First-principles data

Formula  Space group  System  Functional  Remark  Result
the reaction SiHN(CH3)2* → N(CH3)2* + SiH* on Sc/Si-terminated ScSi(010) (axes c < a < b)  -  -  rev-vdW-DF2  not checked against measurements  reaction energy (each species adsorbed separately) -0.42 eV
the reaction Ni(NO)* → Ni* + NO* on Ni/Si-terminated NiSi(010) (axes b < a < c)  -  -  RPBE//rev-vdW-DF2  -  activation barrier from the adsorbed reactant 0.41 eV
reaction AlH2(Me-amd)* → AlH2* + Me-amd* on Al-terminated NiAl(100)  -  Me-amd: N,N'-dimethylacetamidinate  harmonic transition-state theory on r2SCAN+rVV10//rev-vdW-DF2  the same calculation in rev-vdW-DF2 missed its lab check on barriers; the barrier may be far too high, as the path may not begin at the reactant's lowest pose  log10 of the forward rate constant in s⁻¹ (200 °C) 4.4; log10 of the forward rate constant in s⁻¹ (300 °C) 6.1; log10 of the forward rate constant in s⁻¹ (400 °C) 7.3; log10 of the backward rate constant in s⁻¹ (300 °C, per site at unit coverages) 7.2; log10 of the reaction probability per collision from the gas (300 °C) 0.0
IrSi  Pnma, No. 62  He at a vacancy trap on the Ir sublattice, He with 6 Si and 4 Ir neighbors  DFT-r2SCAN  rough, from a coarse k-mesh  relaxation volume -0.5 Å³
decomposition of SiH3CH3* to SiH2CH3* + H* over silicon-terminated tetragonal WSi2(112) with preadsorbed tungsten (18.5 atoms/nm²)  -  1.24 nm² of surface per periodic cell  optB88-vdW//rev-vdW-DF2  the same calculation in rev-vdW-DF2 missed its lab check on clean surfaces' barriers; an adsorbed state may be short-lived; it may split as it lands; the barrier may be far too high, as the path may not begin at the reactant's lowest pose; the layer is metastable; the barrier may be far too high, as the top wasn't joined to the reactant; no saddle, as the path falls straight to the products  energy of the proposed path's top above the adsorbed reactant 0.55 eV
sinoite (Si2N2O)  -  silicon-site vanadium, charge -1, spin 1, about C1 symmetry, nucleus: V with 1 O at 1.81 Å and 3 N at 1.92 to 1.95 Å, part of the defect and with the most spin  PBEsol on HSE06 geometries  not checked against measurements  quadrupole coupling eQVzz/h of ⁵¹V 1.32 MHz
polar o-Hf0.5Zr0.5O2 with 18.8% of the cations replaced by Ho and 4.69% of the O sites left vacant as compensation  -  cell and ions relaxed to zero stress, single Hf13Zr13Ho6O61 SQS cell, single-domain state, 1 along the long axis, 3 along P measured from the fluorite phase  DFT-r2SCAN  not checked against measurements; the polar phase is strongly distorted; a more distorted form of the stress-free polar phase is lower  piezoelectric constant e31 0.09 C/m²; piezoelectric constant e32 -0.43 C/m²; piezoelectric constant e15 0.10 C/m²; piezoelectric constant e24 0.42 C/m²
B- and P-doped silica glass with B:P:Si = 3:2:14 (simulated as Si28B6P4O75)  -  reaction P=O + H2 → P(H)-OH of one molecule with one P=O bond, averaged over 3 representative bonds  PBE0-D3(BJ) on r2SCAN+rVV10 geometries  the same calculation in r2SCAN+rVV10 missed its lab check on reaction energies; the glass is a bond-switching model  reaction energy (from the free gas and the empty glass, negative if favourable) 0.58 eV
CH3CH2I* → CH3CHI* + H* on Ir(111) at a MeCp precoverage of 1.9 nm⁻²  -  1.61 nm² of surface per periodic cell  RPBE//rev-vdW-DF2  the barrier may be too high, as the path starts above the reactants' lowest state; the reactant is unbound in this method, so this means little  activation barrier from the adsorbed reactant 1.41 eV
elementary step Ti(CH3)2* → Ti(CH3)* + CH3* on Ti5Si3(0001) with mixed Si/Ti termination  -  -  rev-vdW-DF2  this method missed its lab check; the program warned about an electronic state  activation barrier from the adsorbed reactant 0.62 eV
amorphous In-Ga oxide (In:Ga = 2:1)  -  In atom (neighbours O at 2.08, 2.16, 2.20 and 2.29 Å; H at 1.73 Å; nearest metal In at 3.26 Å; 1.73 Å from the defect) at two interstitial H from a split H2 (charge 0; as one H on metal and a hydroxyl; the metals nearest to either H are In at 1.7 Å, Ga at 2.5 Å, In at 2.7 Å, In at 2.8 Å and In at 3.0 Å)  DFT-r2SCAN  not checked against measurements; a learned potential made the glass; with the core hole its sign may differ  initial-state In 1s binding-energy shift (relative to its element's mean in the defect-free film) 0.10 eV; initial-state In 1s binding-energy shift (relative to the same atom without the defect) -0.47 eV
HfN  Fm-3m, No. 225  freestanding 0.9 nm thick membrane with (100) surface orientation, made, 4 atomic layers thick, [011] transport at 300 K, states projected onto atom-centered spheres  DFT-r2SCAN  -  share of the ballistic conductance (layer 1 from the top, Hf/N) 23.8 %; share of the ballistic conductance (layer 2 from the top, Hf/N) 26.2 %
gaseous In(CF3)3  -  name: tris(trifluoromethyl)indium  binary-encounter-Bethe (BEB) theory on G0W0 levels//ωB97X-D3(BJ)  not checked against measurements  electron-impact ionization rate coefficient (Maxwellian electrons, kT = 2 eV) 8e-17 m³/s; electron-impact ionization rate coefficient (Maxwellian electrons, kT = 3 eV) 9.9e-16 m³/s; electron-impact ionization rate coefficient (Maxwellian electrons, kT = 5 eV) 9.8e-15 m³/s; electron-impact ionization rate coefficient (Maxwellian electrons, kT = 10 eV) 7.5e-14 m³/s
NaCl-type ZnS with Cd substituting 50% of the cations  -  no applied stress, one SQS realization with cell contents Zn24Cd24S48  HSE06 on r2SCAN+rVV10 geometries  this method missed its lab check  calculated band gap (counting any defect levels) 2.04 eV
free-standing (101)-oriented anatase TiO2 film (I41/amd, 6 cation layers thick)  -  Sc-doped on Ti sites in a 2×1 cell, 2 Sc and 1 O vacancy per 39 Å² cell, bare, dopants in the middle layers  one-shot HSE06 on r2SCAN+rVV10 orbitals and geometries  not checked against measurements; the k-mesh can miss a band edge  ionisation energy (face with the higher vacuum level) 8.46 eV; ionisation energy (face with the lower vacuum level) 8.19 eV
α-GaN  -  gallium-site silver (AgGa), charge +1, spin 3/2, about C3v symmetry, nucleus: Ga with 4 N at 1.94 to 1.95 Å, 3.23 Å from the atom with the most spin, mean of 3 alike  DD-PBE0 on HSE06 geometries  the isotropic part lacks core polarization  isotropic ⁶⁹Ga hyperfine coupling a -21.3 MHz; axial ⁶⁹Ga hyperfine coupling b (A∥ = a + 2b) 0.73 MHz
a Si dangling bond (backed by two C and one N) with added S near the interface of nitrided SiO2 on 4H-SiC(11-20)  -  0.7 Å into the 4H-SiC from interface 2  DFT-r2SCAN  one site in one model; shallow levels aren't counted; a lower structure may be missing  stable charge with the Fermi level at the VBM of 4H-SiC 0.00 e; stable charge with the Fermi level at the CBM of 4H-SiC -1 e
NbBr5(a) → NbBr4(a) + Br(a) on Si-terminated NbSi2(10-12) predosed to a coverage of 9.8 H atoms/nm²  -  1.53 nm² of surface per periodic cell  harmonic transition-state theory on r2SCAN+rVV10//rev-vdW-DF2  the same calculation in rev-vdW-DF2 missed its lab check on clean surfaces' barriers; the surface itself rearranges; the layer rearranges into a higher form than its reference, and a lower one may exist; it may split as it lands; may be too fast, as any rise to the separated fragments isn't counted  log10 of the forward rate constant in s⁻¹ (200 °C) 11.5; log10 of the forward rate constant in s⁻¹ (300 °C) 11.7; log10 of the forward rate constant in s⁻¹ (400 °C) 11.9
hydroxylated monoclinic ZrO2(-111), with 4.5 bridging OH per nm²  -  surface O atom (bonded to H and Zr; accepting an H bond from N; 0.4 Å above the adsorbate-free surface's top heavy atom) beside intact adsorbed (3-aminopropyl)triethoxysilane, coverage 0.75 per nm²  PBEsol ΔSCF on r2SCAN+rVV10 geometries  its lab check passed, but had no case like this; a bond of the surface opens  core-level O 1s binding energy (from the vacuum level of the adsorbate-free surface, calibrated to one measured line) 535.52 eV; core-level O 1s binding-energy shift (relative to the substrate's own line) 0.70 eV
In-Ga-O in the amorphous phase (In:Ga at. ratio 1:1)  -  O atom (bonded to 3 In and 1 Ga; 3.41 Å from the defect) at an O vacancy holding two H (charge +2; as one H on metal and a hydroxyl; the missing O was bonded to 2 In and 2 Ga; nearest metals Ga at 2.0 Å, In at 2.3 Å, Ga at 2.3 Å, In at 3.0 Å and In at 3.3 Å)  HSE06 on r2SCAN geometries  such values missed their lab check; a learned potential made the glass  quadrupole coupling C_Q of ¹⁷O 2.25 MHz
reaction in water in which H2SO5 oxidizes the Si–C bond of Si(OSiH3)2(OH)-CH3 (a molecular model of an organosilicate low-k material)  -  3 extra explicit H2O, preassociated etchant at 1 mol/L, multistep oxidation  ωB97M-V/C-PCM//B3LYP-D4  this method missed its lab check; probably too high, as this functional overestimates saddles with a long O-O bond  Gibbs energy of the second transition state relative to the separated reactants (C-O forms, Si-C breaks, O-O breaks and 2 H transfers, 25 °C) 174.6 kJ/mol
S_O defect near the amorphous HfO2/1L MoS2 interface  -  layer: amorphous HfO2, distance from interface 2: 1.4 Å, bonded atoms: 3 Hf  r2SCAN+rVV10  one site in one model; one charge is only metastable; the glass itself may hold the carrier; includes a wider rearrangement of the stack; not converged with the cell's size; an unsure charge correction; its depth differs with its charge; the same calculation in HSE06 missed its lab check  transition level above valence band of monolayer MoS2 (+6/+4) -0.21 eV; transition level above valence band of monolayer MoS2 (+5/+4) -0.56 eV
BN  F-43m  Hf migration by the interstitial mechanism, path: the lowest for long-range travel, charge +4  DFT-r2SCAN  not checked against measurements  migration barrier 4.26 eV; migration volume (positive if pressure raises the barrier) 3.8 Å³; slope of the migration barrier with tensile biaxial strain in the (001) plane (minimum over orientations) -264 meV/%; slope of the migration barrier with tensile biaxial strain in the (001) plane (maximum over orientations) -67 meV/%; slope of the migration barrier with tensile strain under uniaxial stress along [110] (minimum over orientations) -306 meV/%; slope of the migration barrier with tensile strain under uniaxial stress along [110] (maximum over orientations) 92 meV/%
RhAl  Pm-3m  Mg on Rh's site, rich limits set by the pure elements or spontaneous vacancies, ignoring other compounds  PBEsol on r2SCAN geometries  not checked against measurements  solution energy (Rh-rich, Mg from bulk Mg) 2.82 eV; solution energy (Al-rich, Mg from bulk Mg) 0.88 eV
rutile SnO2  P42/mnm  N on O's site next to Nb on Sn's site, charge 0, Cs symmetry, local vibrational mode: the only one, mainly a stretch of Nb-N  RPBE at r2SCAN's lattice  its lab check passed, but had no case like this  harmonic wavenumber 885 cm-1
4H-SiC  P63mc, No. 186  complex of silicon-site magnesium and silicon-site vanadium, 4H, q = 0, Cs symmetry  HSE06 at r2SCAN's lattice  -  mean distance from Mg to 4 C neighbours (for the defect's Mg, 96-site cell, one k-point) 2.106 Å
In-Zn-O in the amorphous phase (In:Zn at. ratio 1:1)  -  Zn atom (bonded to 4 O; 3.73 Å from the defect) at interstitial H (charge -1; as H on metal; nearest metals Zn at 1.6 Å, Zn at 1.6 Å, In at 2.9 Å, In at 2.9 Å and In at 3.2 Å)  DFT-r2SCAN  not checked against measurements; a learned potential made the glass; usually not the lowest form at this charge; includes a lasting rearrangement of the glass; without the cell's charged background, about 0.2 eV higher per unit of positive charge; with the core hole its sign may differ  initial-state Zn 1s binding-energy shift (relative to its element's mean in the defect-free film) -0.18 eV; initial-state Zn 1s binding-energy shift (relative to the same atom without the defect) -0.15 eV
subsurface interstitial H under the Pt(111) surface  -  the most weakly bound atom of an adsorbed layer of 10.6 H atoms/nm² (5 per cell), with the others left on the surface, most stable site 2.15 to 4.3 Å deep  RPBE on rescaled rev-vdW-DF2 geometries  the same calculation in rev-vdW-DF2 missed its lab check on pure metals  energy relative to H on the surface 0.81 eV
amorphous SiO2 with 4.1×10¹⁴ F atoms/cm²  -  ligand transfer F* + SiHCl(CH3)2 → H* + SiFCl(CH3)2, which hands H to a top Si atom (originally bonded to 3 O and 1 F), simulation cell with a 1.45 nm² cross-section parallel to the surface  rev-vdW-DF2//r2SCAN+rVV10  not checked against measurements; one patch of a glass that a learned potential made; the surface is metastable, as it has a lower form  adsorption energy before reaction (negative if bound) -0.41 eV; reaction energy (from the separated reactants to the separated products) -0.06 eV; reaction energy (from the separated reactants to the adsorbed products, before desorption) -0.34 eV; desorption energy of the gaseous product 0.28 eV
3C-GaP  -  cadmium–magnesium defect pair (CdGa–MgGa), charge -1, spin 1/2, about Cs symmetry, nucleus: Cd with 4 P at 2.48 to 2.52 Å, part of the defect, 2.52 Å from the atom with the most spin  DFT-HSE06  -  net spin on the atom (in its Voronoi cell) 0.043 electrons; net s spin on the atom (in its PAW sphere) -0.005 electrons; net p spin on the atom (in its PAW sphere) 0.023 electrons; net d spin on the atom (in its PAW sphere) 0.017 electrons; net f spin on the atom (in its PAW sphere) 0.001 electrons
reaction HF + AlCl2(SbH2)(H2O) → AlFCl2(H2O) + SbH3 in aqueous solution  -  1 mol dm⁻³ in pure water, undissociated forms, no explicit solvent  ωB97M-V/SMD//B3LYP-D4  checked against only a few measurements; the continuum hydrates HF too weakly  Gibbs energy of reaction at 25 °C -135.4 kJ/mol; electronic energy of reaction -124.3 kJ/mol
the aqueous cleavage of the Al-As bond of AlCl2(H2O)-AsH2 (a cluster model of AlAs) by HBr  -  3 further explicit waters, etchant at 1 mol/L, its parts already together, direct path with no adduct  ωB97M-V/SMD//B3LYP-D4  this method missed its lab check; the change with temperature is unreliable; another path, with a much lower barrier, may be taken instead; the metal has fewer neighbors than in many solids, so may react far more easily than its film; the metal may hold too few waters; ωB97M-V's barriers on metals are below measured ones  Gibbs energy barrier at 80 °C (largest rise from the reactants or any minimum reached first) 37.8 kJ/mol; log10 of the Eyring rate per bond in s⁻¹ (80 °C, 1 mol/L of preassociated etchant) 7.3